Calculations on Mn incorporated on the Ga sublattice complexed with Sc incorporated on the Ga sublattice in hexagonal gallium nitride (charge +1, spin 3/2, about Cs symmetry, nucleus: Ga with 4 N at 1.93 to 2.01 Å, 3.2 Å from the atom with the most spin, mean of 2 alike) with PBEsol on HSE06 geometries yield a nuclear quadrupole coupling constant (NQCC) of gallium-69 of 18.7 MHz and a Voronoi spin population of the atom of 0.009 electrons.

With r²SCAN on HSE06 geometries, we obtain for Be incorporated on the Ga sublattice complexed with the Ga vacancy in monoclinic gallium oxide (charge -1, spin 1/2, on the Ga site with 4 O at a mean 1.84 Å and the Ga site with 6 O at a mean 2.00 Å, about C1 symmetry, nucleus: Ga with 5 O at 1.87 to 1.99 Å, part of the defect, 3.3 Å from the atom with the most spin) (remark: this charge is never the stable one; the ground state is unsure; the sign means little, as η is near 1) a nuclear quadrupole coupling constant (NQCC) of gallium-69 of 29.9 MHz.